First-principles data

At the r2SCAN level, an O atom (bonded to 1 In and 2 Ga; to 3 Ga without the defect; 3.50 Å from the defect) at an O vacancy (charge 0; the missing O was bonded to 3 Ga; nearest metals Ga at 1.7 Å, Ga at 1.9 Å, Ga at 2.4 Å, Ga at 2.8 Å and Zn at 3.3 Å) in a-InGaZnO$_{4}$ cooled at a rate of 3 × 10¹² K/s (remark: such values missed their lab check; a learned potential made the glass) shows a ¹⁷O quadrupolar coupling constant C_Q of 4.65 MHz and a quadrupolar asymmetry parameter η$_{Q}$ of 0.33.
At the LAK on r2SCAN geometries level, an O atom (bonded to 3 In and 1 Ga; 3.69 Å from the defect) at interstitial H (charge +1; as a hydroxyl; nearest metals Ga at 2.4 Å, In at 2.5 Å, Ga at 2.5 Å, In at 2.5 Å and In at 2.6 Å) in amorphous ternary oxide containing indium and gallium in a mole ratio of 3 to 1 (remark: such values missed their lab check; a learned potential made the glass; the structure isn't a minimum in HSE06) shows a ¹⁷O quadrupolar coupling constant C_Q of 2.67 MHz.
According to LAK on r2SCAN geometries, an O atom (bonded to 2 In and 1 Ga; 3.37 Å from the defect) at an O vacancy (charge +2; the missing O was bonded to 2 In, 1 Ga and 1 Zn; nearest metals Ga at 2.0 Å, In at 2.1 Å, In at 2.5 Å, Zn at 2.6 Å and Zn at 3.2 Å) in amorphous In-Ga-Zn oxide (In:Ga:Zn = 4:2:3) (remark: such values missed their lab check; a learned potential made the glass) has a ¹⁷O quadrupolar coupling constant C_Q of 3.44 MHz.
According to HSE06 on r2SCAN geometries, an O atom (bonded to 3 In and 1 Zn; 3.21 Å from the defect) at an O vacancy holding two H (charge 0; as two H on metals; the missing O was bonded to 3 In and 1 Zn; nearest metals In at 2.1 Å, Zn at 2.3 Å, In at 2.5 Å, In at 2.6 Å and Zn at 3.4 Å) in amorphous In-Ga-Zn oxide (In:Ga:Zn = 1:1:2) (remark: such values missed their lab check; a learned potential made the glass; includes a lasting rearrangement of the glass) has a ¹⁷O quadrupolar coupling constant C_Q of 2.04 MHz.
At the LAK on r2SCAN geometries level, an O atom (bonded to 3 Ga; 2.54 Å from the defect) at an O vacancy (charge +2; the missing O was bonded to 2 In and 1 Ga; nearest metals In at 2.2 Å, In at 2.2 Å, Ga at 2.3 Å, Ga at 3.5 Å and Ga at 3.5 Å) in amorphous ternary oxide containing indium and gallium in a mole ratio of 1 to 1 (remark: such values missed their lab check; a learned potential made the glass) shows a ¹⁷O quadrupolar coupling constant C_Q of 4.86 MHz.
At the r2SCAN level, an O atom (bonded to 2 In, 1 Ga and 1 Zn; 3.92 Å from the defect) at interstitial H (charge -1; as H on metal; nearest metals Ga at 1.7 Å, Zn at 1.7 Å, Ga at 2.5 Å, Zn at 2.7 Å and Ga at 3.0 Å) in amorphous multicomponent oxide with In, Ga and Zn cations in a mole ratio of 1:2:1 (remark: such values missed their lab check; a learned potential made the glass; usually not the lowest form at this charge; includes a lasting rearrangement of the glass) shows a ¹⁷O quadrupolar coupling constant C_Q of -1.51 MHz and a quadrupolar asymmetry parameter η$_{Q}$ of 0.64.
According to r2SCAN, an O atom (bonded to 1 In and 3 Zn; 2.80 Å from the defect) at an O vacancy holding two H (charge +2; as one H on metal and a hydroxyl; the missing O was bonded to 1 In and 3 Zn; nearest metals Zn at 1.9 Å, Zn at 2.2 Å, In at 2.3 Å, Zn at 2.8 Å and Zn at 3.1 Å) in amorphous ternary oxide containing indium and zinc in a mole ratio of 1 to 5 (remark: such values missed their lab check; a learned potential made the glass) has a ¹⁷O quadrupolar coupling constant C_Q of 3.35 MHz and a quadrupolar asymmetry parameter η$_{Q}$ of 0.61.
At the r2SCAN level, an O atom (bonded to 2 In and 1 Zn at 1.89 to 2.07 Å) in amorphous multicomponent oxide with In, Ga and Zn cations in a mole ratio of 2:2:1 (defect-free, quenched sample 2) (remark: such values missed their lab check; a learned potential made the glass) shows a ¹⁷O quadrupolar coupling constant C_Q of 5.91 MHz and a quadrupolar asymmetry parameter η$_{Q}$ of 0.41.
At the HSE06 on r2SCAN geometries level, an O atom (neighbours Zn at 1.95 Å (which has 5 O), Zn at 2.04 Å (5 O), In at 2.15 Å (5 O), In at 2.27 Å (5 O); 2.74 Å from the defect) at interstitial H (charge -1; as H on metal; nearest metals In at 1.8 Å, Zn at 2.2 Å, Zn at 2.5 Å, Zn at 3.2 Å and In at 3.3 Å) in amorphous multicomponent oxide with In, Ga and Zn cations in a mole ratio of 5:1:6 (remark: such values missed their lab check; a learned potential made the glass; usually not the lowest form at this charge) shows a ¹⁷O quadrupolar coupling constant C_Q of -2.44 MHz and a quadrupolar asymmetry parameter η$_{Q}$ of 0.41.
At the r2SCAN level, an O atom (bonded to 2 Ga; to 3 Ga without the defect; 2.88 Å from the defect) at an O vacancy holding one H (charge -1; as H on metal; the missing O was bonded to 3 Ga; nearest metals Ga at 1.6 Å, Ga at 1.9 Å, Ga at 2.4 Å, Ga at 3.2 Å and Ga at 3.5 Å) in amorphous Ga2O3 (remark: such values missed their lab check; a learned potential made the glass; metals trap two of the electrons, and in HSE06 such forms are almost never as stable as charge +1) shows a ¹⁷O quadrupolar coupling constant C_Q of 5.73 MHz and a quadrupolar asymmetry parameter η$_{Q}$ of 0.54.
According to LAK on r2SCAN geometries, an O atom (bonded to 2 In and 2 Zn; 3.92 Å from the defect) at interstitial H (charge +1; as a hydroxyl; nearest metals In at 2.5 Å, In at 2.6 Å, In at 2.9 Å, In at 3.2 Å and Zn at 3.2 Å) in amorphous ternary oxide containing indium and zinc in a mole ratio of 1 to 1 (remark: such values missed their lab check; a learned potential made the glass; includes a lasting rearrangement of the glass) has a ¹⁷O quadrupolar coupling constant C_Q of 1.49 MHz.
At the r2SCAN level, an O atom (bonded to 2 In and 1 Ga; to 2 In, 1 Ga and 1 Zn without the defect; 2.49 Å from the defect) at an O vacancy (charge +2; the missing O was bonded to 3 In and 1 Ga; nearest metals Ga at 1.6 Å, In at 2.1 Å, In at 2.5 Å, In at 2.8 Å and In at 3.3 Å) in amorphous multicomponent oxide with In, Ga and Zn cations in a mole ratio of 4:1:1 (remark: such values missed their lab check; a learned potential made the glass) shows a ¹⁷O quadrupolar coupling constant C_Q of 5.82 MHz and a quadrupolar asymmetry parameter η$_{Q}$ of 0.73.
At the r2SCAN level, an O atom (bonded to 1 In and 3 Zn at 1.93 to 2.12 Å) in amorphous multicomponent oxide with In, Ga and Zn cations in a mole ratio of 1:3:6 (defect-free, quenched sample 3) (remark: such values missed their lab check; a learned potential made the glass) shows a ¹⁷O quadrupolar coupling constant C_Q of 1.79 MHz and a quadrupolar asymmetry parameter η$_{Q}$ of 0.28.
At the r2SCAN level, an O atom (bonded to 1 In and 2 Ga; 3.47 Å from the defect) at an O vacancy holding one H (charge +1; as H on metal; the missing O was bonded to 3 Ga; nearest metals Ga at 2.0 Å, Ga at 2.2 Å, Ga at 2.7 Å, Ga at 3.0 Å and Ga at 3.3 Å) in amorphous ternary oxide containing indium and gallium in a mole ratio of 1 to 5 (remark: such values missed their lab check; a learned potential made the glass; includes a lasting rearrangement of the glass) shows a ¹⁷O quadrupolar coupling constant C_Q of 5.84 MHz and a quadrupolar asymmetry parameter η$_{Q}$ of 0.70.
At the LAK on r2SCAN geometries level, an O atom (bonded to 2 In and 2 Zn; 2.88 Å from the defect) at an O vacancy holding one H (charge -1; as H on metal; the missing O was bonded to 2 In and 1 Ga; nearest metals In at 1.9 Å, Ga at 2.1 Å, In at 2.3 Å, Zn at 2.7 Å and Zn at 3.2 Å) in amorphous multicomponent oxide with In, Ga and Zn cations in a mole ratio of 2:1:1 (remark: such values missed their lab check; a learned potential made the glass; it may ionize in a larger cell; metals trap two of the electrons, and in HSE06 such forms are almost never as stable as charge +1) shows a ¹⁷O quadrupolar coupling constant C_Q of 1.86 MHz.
At the r2SCAN level, an O atom (bonded to 4 In; 2.96 Å from the defect) at interstitial H (charge -1; as a hydroxyl; nearest metals In at 2.7 Å, In at 2.7 Å, In at 2.8 Å, In at 3.0 Å and In at 3.1 Å) in In$_{2}$O$_{3}$ with an amorphous structure (remark: such values missed their lab check; a learned potential made the glass; it may ionize in a larger cell; metals trap two of the electrons, and in HSE06 such forms are almost never as stable as charge +1) shows a ¹⁷O quadrupolar coupling constant C_Q of 1.62 MHz and a quadrupolar asymmetry parameter η$_{Q}$ of 0.85.
According to HSE06 on r2SCAN geometries, an O atom (bonded to 1 In and 2 Ga; 3.67 Å from the defect) at interstitial H (charge -1; as a hydroxyl; nearest metals Ga at 2.4 Å, In at 2.6 Å, Ga at 2.6 Å, In at 3.0 Å and Zn at 3.1 Å) in amorphous multicomponent oxide with In, Ga and Zn cations in a mole ratio of 2:3:1 (remark: such values missed their lab check; a learned potential made the glass; metals trap two of the electrons, and in HSE06 such forms are almost never as stable as charge +1) has a ¹⁷O quadrupolar coupling constant C_Q of 5.70 MHz.
At the HSE06 on r2SCAN geometries level, an O atom (neighbours In at 2.09 Å (which has 4 O), In at 2.18 Å (5 O), In at 2.21 Å (6 O), In at 2.26 Å (5 O); 2.44 Å from the defect) at an O vacancy holding one H (charge +1; as H on metal; the missing O was bonded to 4 In; nearest metals In at 2.1 Å, In at 2.2 Å, In at 2.6 Å, In at 3.0 Å and In at 3.5 Å) in amorphous ternary oxide containing indium and zinc in a mole ratio of 2 to 1 (remark: such values missed their lab check; a learned potential made the glass) shows a ¹⁷O quadrupolar coupling constant C_Q of -2.12 MHz and a quadrupolar asymmetry parameter η$_{Q}$ of 0.81.
At the LAK on r2SCAN geometries level, an O atom (bonded to 1 In, 1 Ga and 2 Zn; 3.68 Å from the defect) at interstitial H (charge +1; as a hydroxyl; nearest metals Zn at 2.5 Å, In at 2.7 Å, Zn at 2.8 Å, Ga at 3.0 Å and Zn at 3.0 Å) in amorphous In-Ga-Zn oxide (In:Ga:Zn = 1:3:2) (remark: such values missed their lab check; a learned potential made the glass) shows a ¹⁷O quadrupolar coupling constant C_Q of 2.36 MHz.
At the LAK on r2SCAN geometries level, an O atom (bonded to 1 In, 1 Ga and 2 Zn; 3.40 Å from the defect) at an O vacancy (charge +2; the missing O was bonded to 3 In and 1 Ga; nearest metals In at 2.3 Å, In at 2.3 Å, Ga at 2.5 Å, In at 2.6 Å and In at 3.4 Å) in amorphous multicomponent oxide with In, Ga and Zn cations in a mole ratio of 5:1:3 (remark: such values missed their lab check; a learned potential made the glass) shows a ¹⁷O quadrupolar coupling constant C_Q of 3.41 MHz.
According to r2SCAN, an O atom (bonded to 3 In; 2.95 Å from the defect) at an O vacancy holding one H (charge -1; as H on metal; the missing O was bonded to 2 In and 1 Ga; nearest metals Ga at 2.0 Å, In at 2.7 Å, In at 3.0 Å, In at 3.1 Å and In at 3.4 Å) in amorphous In-Ga-Zn oxide (In:Ga:Zn = 10:1:1) (remark: such values missed their lab check; a learned potential made the glass; it may ionize in a larger cell; metals trap two of the electrons, and in HSE06 such forms are almost never as stable as charge +1; includes a lasting rearrangement of the glass) has a ¹⁷O quadrupolar coupling constant C_Q of 6.41 MHz and a quadrupolar asymmetry parameter η$_{Q}$ of 0.24.
At the LAK on r2SCAN geometries level, an O atom (bonded to 3 In and 1 Ga; 2.66 Å from the defect) at an O vacancy (charge 0; the missing O was bonded to 2 In and 2 Ga; nearest metals In at 2.1 Å, In at 2.1 Å, Ga at 2.1 Å, Ga at 2.4 Å and In at 3.5 Å) in amorphous In-Ga-Zn oxide (In:Ga:Zn = 3:2:1) (remark: such values missed their lab check; a learned potential made the glass; the sign means little, as η is near 1) shows a ¹⁷O quadrupolar coupling constant C_Q of 2.20 MHz.
At the HSE06 on r2SCAN geometries level, an O atom (bonded to 3 Ga; 3.48 Å from the defect) at interstitial H (charge -1; as a hydroxyl; nearest metals In at 2.6 Å, In at 2.7 Å, Ga at 2.9 Å, Ga at 3.0 Å and Ga at 3.2 Å) in amorphous ternary oxide containing indium and gallium in a mole ratio of 1 to 2 (remark: such values missed their lab check; a learned potential made the glass; metals trap two of the electrons, and in HSE06 such forms are almost never as stable as charge +1; includes a lasting rearrangement of the glass) shows a ¹⁷O quadrupolar coupling constant C_Q of 6.04 MHz.
At the LAK on r2SCAN geometries level, an O atom (of a hydroxyl; neighbours Zn at 1.94 Å (which has 4 O), Zn at 2.05 Å (4 O), Zn at 2.07 Å (4 O); H at 1.003 Å; 1.0 Å from the defect) at interstitial H (charge +1; as a hydroxyl; nearest metals Zn at 2.4 Å, Zn at 2.4 Å, Zn at 2.6 Å, Zn at 2.8 Å and Zn at 2.8 Å) in amorphous ternary oxide containing gallium and zinc in a mole ratio of 1 to 5 (remark: such values missed their lab check; a learned potential made the glass; includes a lasting rearrangement of the glass) shows a ¹⁷O quadrupolar coupling constant C_Q of -4.61 MHz and a quadrupolar asymmetry parameter η$_{Q}$ of 0.52.
At the HSE06 on r2SCAN geometries level, an O atom (of a hydroxyl; neighbours Ga at 1.99 Å (which has 5 O), Zn at 2.01 Å (4 O), Zn at 2.18 Å (5 O); H at 0.979 Å; 0.98 Å from the defect) at interstitial H (charge +1; as a hydroxyl; nearest metals Zn at 2.4 Å, Ga at 2.5 Å, Zn at 2.7 Å, Zn at 2.7 Å and Zn at 2.7 Å) in amorphous multicomponent oxide with In, Ga and Zn cations in a mole ratio of 1:1:4 (remark: such values missed their lab check; a learned potential made the glass; includes a lasting rearrangement of the glass) shows a ¹⁷O quadrupolar coupling constant C_Q of -6.23 MHz and a quadrupolar asymmetry parameter η$_{Q}$ of 0.10.
According to HSE06 on r2SCAN geometries, an O atom (bonded to 1 In and 2 Zn; 3.07 Å from the defect) at an O vacancy holding one H (charge +1; as H on metal; the missing O was bonded to 1 In, 1 Ga and 2 Zn; nearest metals Zn at 2.0 Å, Zn at 2.0 Å, In at 2.5 Å, Ga at 2.9 Å and Ga at 3.2 Å) in amorphous multicomponent oxide with In, Ga and Zn cations in a mole ratio of 3:1:2 (remark: such values missed their lab check; a learned potential made the glass; the sign means little, as η is near 1) has a ¹⁷O quadrupolar coupling constant C_Q of 4.62 MHz.
At the r2SCAN level, an O atom (bonded to 3 Zn; 1.40 Å from the defect) at interstitial H (charge -1; as a hydroxyl; nearest metals Zn at 2.4 Å, Zn at 2.5 Å, In at 2.6 Å, In at 2.6 Å and In at 2.7 Å) in amorphous In-Ga-Zn oxide (In:Ga:Zn = 2:1:3) (remark: such values missed their lab check; a learned potential made the glass; metals trap two of the electrons, and in HSE06 such forms are almost never as stable as charge +1; includes a lasting rearrangement of the glass) shows a ¹⁷O quadrupolar coupling constant C_Q of 3.17 MHz and a quadrupolar asymmetry parameter η$_{Q}$ of 0.63.
At the r2SCAN level, an O atom (bonded to 2 In, 1 Ga and 1 Zn at 1.88 to 2.29 Å) in amorphous multicomponent oxide with In, Ga and Zn cations in a mole ratio of 2:1:2 (defect-free, quenched sample 4) (remark: such values missed their lab check; a learned potential made the glass) shows a ¹⁷O quadrupolar coupling constant C_Q of 2.33 MHz and a quadrupolar asymmetry parameter η$_{Q}$ of 0.67.